Computed values

Task: estimate the DFT-HSE06 result for a Ti_Si-P_C pair in 4H-silicon carbide (4H polytype, charge 0, spin 1/2, on the quasi-cubic site of C and the quasi-cubic site of Si, about Cs symmetry, nucleus: P with 3 Si at 2.15 to 2.16 Å and 1 Ti at 2.36 Å, part of the defect, 2.36 Å from the atom with the most spin) (remark: not fully relaxed; the isotropic part lacks core polarization).
Answer: A_iso(³¹P) -64.6 MHz and axial hyperfine parameter b of phosphorus-31 (with A∥ = a + 2b) 0.81 MHz

Task: estimate the r2SCAN on HSE06 geometries result for a Sn_P center in zinc-blende gallium phosphide (charge 0, spin 1/2, about C1 symmetry, nucleus: P with 4 Ga at 2.33 to 2.37 Å, 3.97 Å from the atom with the most spin) (remark: the isotropic part lacks core polarization).
Answer: A_iso(³¹P) 31.4 MHz and axial hyperfine parameter b of phosphorus-31 (with A∥ = a + 2b) 13.2 MHz

Q: What does PBEsol on HSE06 geometries give for a Ge_P center in zinc-blende indium phosphide (charge 0, spin 1/2, about C1 symmetry, nucleus: P with 4 In at 2.55 to 2.57 Å, 4.25 Å from the atom with the most spin) (remark: sensitive to the k-mesh; the isotropic part lacks core polarization; in a test radical the isotropic part was over 25% off the all-electron value)?
A: The A_iso(³¹P) is 14.1 MHz and the axial hyperfine parameter b of phosphorus-31 (with A∥ = a + 2b) is 14.7 MHz.